a-Al0.5Si0.5O0.39N0.91/GaN insulator-semiconductor interface by r2SCAN with hybrid band edges (remark: a learned potential made the glass; this method failed a lab check: barrier for electrons) => electron barrier 2.25 eV
hexagonal Zr5Al3C(10-10) on top of cubic ZrRu(110) by r2SCAN+rVV10 => work of separation 4.19 J/m², shortest distance across 2.49 Å, contact potential 0.278 eV
tetragonal SnO2(100) on top of rhombohedral TlBiS2(10-11) by r2SCAN+rVV10 with HSE06 band edges => valence offset (film less substrate) -2.98 eV, conduction offset (film less substrate) -0.526 eV
rock-salt PaN(111) on top of cuprite Cu2O(111) by r2SCAN+rVV10 => shortest distance across 2.19 Å, interface dipole -1.08 eV
film of MoRe on a-Al2O3 by r2SCAN with HSE06 band edges (remark: a learned potential made the glass; doubtful) => hole barrier 4.27 eV
fcc Al(111) on top of 413 MAX phase AlTi4N3(0001) by r2SCAN+rVV10 => work of separation 3.95 J/m², shortest distance across 2.62 Å, contact potential -0.714 eV
orthorhombic MoCoB (space group Pnma) by DFT-r2SCAN => bulk modulus 329 GPa
GaAs/In0.25Al0.375Ga0.375As0.8125P0.1875 on GaAs(001) by HSE06 + SOC => electron barrier from the first layer into the second 0.199 eV, hole barrier from the first layer into the second 0.202 eV, calculated first layer's gap 1.30 eV, calculated second layer's gap 1.71 eV